Computed values

hexagonal RbY2TlS4(11-20) slab [P-6m2, #187], 6.0 Å thick
functional: DFT-HSE06
computed minimum direct energy gap: 2.838 eV